Q: What does DFT-PBEsol give for Sr2MgAg3Al4 in P-4m2?
A: The lattice constant a is 4.412 Å and the cell length c is 11.32 Å.

Q: What does DFT (r2SCAN) give for a substitutional Ba impurity at the Sr site (next to 4 Ag and 3 Ga) in Sr<sub>2</sub>AgGa in P2<sub>1</sub>/m, monoclinic (1 in 16)?
A: The lattice constant a is 6.085 Å, the cell parameter along the b axis is 4.778 Å, the cell length c is 9.050 Å, the ⟨d⟩ from the doped site to its 7 NNs is 3.477 Å and the volume change per atom is 0.680 %.

Task: estimate the DFT (r2SCAN) result for a substitutional In impurity at the Cd site in CsCdBiBr<sub>6</sub> in P312, trigonal (1 in 6).
Answer: lattice constant a 7.340 Å, cell length c 8.143 Å, ⟨d⟩ from the doped site to its 6 NNs 2.920 Å and volume change per atom 0.569 %

Task: estimate the DFT-PBEsol result for a substitutional O impurity at the C site in Si<sub>5</sub>C in P-6m2, hexagonal (25% O).
Answer: lattice constant a 3.635 Å, cell length c 17.78 Å, ⟨d⟩ from the doped site to its 4 NNs 2.046 Å and volume change per atom 2.326 %